strained cells' stresses (r2SCAN) predicts that In2Ga3As3S3 (space group P31m) (temperature: 900, bands: hse06, carriers: electrons, doping: 19) has a P-wave modulus M as provided to AMSET of 80 GPa.
r2SCAN+DMFT at 600 K with a fixed double counting predicts that L21 Co₂ZnGe has a relative change in ρ at one-tenth of the assumed scattering rate of 85 %.
r²SCAN gives NdRh₂Pd₄InB (space group P4mm) a cell volume per atom of 16 Å3/atom.
r2SCAN+D4 gives SiTe (silicon monotelluride) (space group Pnma) (remark: without scattering by electrons) a r2SCAN phonon thermal conductivity in the a direction at room temperature from Boltzmann transport theory of 0.78 W/m·K, a lattice thermal conductivity along the b axis at room temperature (BTE, r2SCAN) of 7.92 W/m·K, a c-axis lattice thermal conductivity at room temperature from the Boltzmann transport equation with r2SCAN of 2.06 W/m·K, an average lattice thermal conductivity κ_L at room temperature without isotope scattering (Boltzmann transport equation, r2SCAN) of 3.67 W/m·K and a highest principal lattice thermal conductivity (LTC) at room temperature from an r2SCAN phonon BTE calculation of 7.92 W/m·K.
r2SCAN, from the Fermi surface predicts that KIrSi (space group P4/nmm) has a mean plasma energy ħω_p from r²SCAN of 2.23 eV.
r²SCAN predicts that SbP₂O₇ (space group P2₁/c) has a shear modulus G of 36 GPa and a modulus of elasticity of 86 GPa.
r²SCAN predicts that GaTaO₄ (gallium tantalate) (space group I4₁md) (no spin) has a mass per unit volume of 8.03 g/cm^3 and a cohesive energy E_c of 6.34 eV atom⁻¹.
phonons at Γ and the response to a field (r2SCAN) gives Na₂MgSiO₄ (space group Pc) an ε_static as supplied to AMSET of 5.2 and an effective POP energy of 63 meV.
DD-r2SCANH with spin-orbit coupling gives ThZnAsN (space group R-3m) an excess of the smallest direct bandgap over the fundamental bandgap at the DD-r2SCANH level of 0.13 eV.
HSE predicts that Zn₃Sn₂O₇ (space group Cmc2₁) has a theoretical E_gap of 3.0 eV.
r²SCAN gives Ba7Ti2Nb4O21 (space group R-3m) a B_0 of 125 GPa.
r²SCAN predicts that Sc₃Mg₄Al (space group Immm) has a CIELAB a* − b* of -8.5.